Simulation summary

bare Mo(110) slab, C atom (in C3H9Si; bonded to 3 H and Si, and to Mo of the surface; one of 2 alike) of reacted SiMe3Cl (split into C3H9Si (on Mo) and Cl (on Mo)), coverage 0.89 × 10¹⁴ cm⁻² / r2SCAN+rVV10 (remark: other products may be lower) / C-H bond length (min): 1.09 angstrom / C-H bond length (max): 1.13 angstrom / d_C-Si: 1.92 angstrom / adsorbate–substrate bond distance d(C–Mo): 2.62 angstrom / z − z(top heavy atom of the adsorbate-free surface): 2.7 angstrom
dried amorphous SiO₂ substrate with exposed, strained silicon sites and 1.4 × 10¹⁴ free OH groups per cm², C atom (in C9H24N3Zr; bonded to 3 H and N; C-N 1.45 Å) of reacted Zr(NEtMe)4 (split into C9H24N3Zr (on O and Si) and C3H8N (on Si)), coverage 0.69 × 10¹⁴ cm⁻² / r2SCAN+rVV10 (remark: one small patch, and a learned potential made the glass; the surface is metastable, as it has a lower form; other products may be lower) / C-H bond length (min): 1.09 angstrom / C-H bond length (max): 1.10 angstrom / z − z(top heavy atom of the adsorbate-free surface): 0.9 angstrom
bare Rh(111) slab, C atom (in CH3; bonded to 3 H, and to 2 Rh of the surface) of reacted AlMe2Cl (split into CH3AlCl (on Rh) and CH3 (on Rh)), coverage 1.01 × 10¹⁴ cm⁻² / r2SCAN+rVV10 (remark: other products may be lower) / C-H bond length (min): 1.09 angstrom / C-H bond length (max): 1.17 angstrom / d_min(C_ads–Rh_surf): 2.12 angstrom / max. C-Rh bond length (adsorbate-substrate): 2.31 angstrom / z − z(top heavy atom of the adsorbate-free surface): 1.9 angstrom
bare (0001) surface of α-Al₂O₃, C atom (in C3H9Si; bonded to 3 H and Si; C-Si 1.90 Å) of the adsorbed product of the step SiMe3Cl → SiMe3* + Cl*, coverage 0.73 × 10¹⁴ cm⁻² / r2SCAN+rVV10 (remark: the product may have lower forms) / C-H bond length (min): 1.09 angstrom / C-H bond length (max): 1.11 angstrom / z − z(top heavy atom of the adsorbate-free surface): 2.4 angstrom
bare a-InGaZnO₄, C atom (in C2H5; bonded to 3 H and C) of reacted InEt3 (split into C4H10In (on O) and C2H5 (on In)), coverage 0.86 × 10¹⁴ cm⁻² / r2SCAN+rVV10 (remark: one small patch, and a learned potential made the glass; other products may be lower) / C-H bond length (min): 1.09 angstrom / C-H bond length (max): 1.10 angstrom / C-C bond distance: 1.53 angstrom / z − z(top heavy atom of the adsorbate-free surface): 0.8 angstrom
clean (110) surface of RuAl, C atom (bonded to 2 H, O and C; one of 4 alike) of intact adsorbed Si(OEt)4, coverage 1.00 × 10¹⁴ cm⁻² / r2SCAN+rVV10 (remark: at best metastable, as a reacted form is lower) / C-H bond length (min): 1.09 angstrom / C-H bond length (max): 1.10 angstrom / d_C-O: 1.43 angstrom / C-C bond distance: 1.51 angstrom / z − z(top heavy atom of the adsorbate-free surface): 3.0 angstrom
clean monoclinic HfO₂(1̄11) slab, C atom (in C9H17HfN2; bonded to 3 H and N; one of 4 alike) of the adsorbed product of the step HfCp(NMe2)3 → Hf(C5H5)(NMe2)2* + NMe2*, coverage 0.76 × 10¹⁴ cm⁻² / r2SCAN+rVV10 (remark: the product may have lower forms) / C-H bond length (min): 1.09 angstrom / C-H bond length (max): 1.10 angstrom / d_C-N: 1.47 angstrom / z − z(top heavy atom of the adsorbate-free surface): 2.1 angstrom
(2×2)-O_hcp/Ru(0001) at θ_O = 0.25, C atom (bonded to 3 H and C; one of 3 alike) of intact adsorbed AlEt3, coverage 0.99 × 10¹⁴ cm⁻² / r2SCAN+rVV10 / C-H bond length (min): 1.09 angstrom / C-H bond length (max): 1.14 angstrom / C-C bond distance: 1.52 angstrom / z − z(top heavy atom of the adsorbate-free surface): 1.7 angstrom